{"compound": "MoNbS4", "space_group": "P-6m2", "method": "DFT-LDA", "density of electronic states g(E) within roughly 0.2 eV on either side of the Fermi level [states/eV per atom]": 0.432}